formula	symmetry	functional	ΔE_f [eV/atom]
Zr2Rh3Zn2	C2/m	r²SCAN	-0.7